First-principles data

tetragonal (P42/nmc) phase of Hf₀.₅Zr₀.₅O₂ with cation-site Y on 3.12% of cation sites and anion-site F on 1.56% of anion sites, stress-free, one quasi-random Zr16Hf15YO63F cell by r2SCAN+rVV10 -> Q_Bader(Y), mean 2.27 e, Q_Bader(Hf), mean 2.74 e, Q_Bader(Zr), mean 2.70 e, Q_Bader(O), mean -1.36 e, Q_Bader(F), mean -0.82 e
Y/Ta co-doped orthorhombic Pbcn Hf₀.₅Zr₀.₅O₂ with 6.25% Y and 6.25% Ta on the cation sites, clamped to the polar phase's (001) plane at 0% biaxial strain, in its own lowest orientation, one quasi-random Hf14Zr14Y2Ta2O64 cell by r2SCAN+rVV10 -> Q_Bader(Y), mean 2.27 e, Q_Bader(Hf), mean 2.74 e, Q_Bader(Zr), mean 2.71 e, Q_Bader(Ta), mean 3.05 e, Q_Bader(O), mean -1.36 e
monoclinic (P21/c) HfO2 with Y on 12.5% of the cation sites and compensating vacancies on 3.12% of the O sites, clamped to the polar phase's (001) plane at +2% biaxial strain, in its own lowest orientation, one quasi-random Hf28Y4O62 cell by r2SCAN+rVV10 -> Q_Bader(Y), mean 2.24 e, Q_Bader(Hf), mean 2.71 e, Q_Bader(O), mean -1.37 e
Y,W-codoped polar orthorhombic HfO₂ (Pca2₁) with 6.25% Y and 3.12% W on the cation sites, stress-free, one quasi-random Hf29Y2WO64 cell by r2SCAN+rVV10 -> Q_Bader(Y), mean 2.25 e, Q_Bader(Hf), mean 2.73 e, Q_Bader(W), mean 3.14 e, Q_Bader(O), mean -1.36 e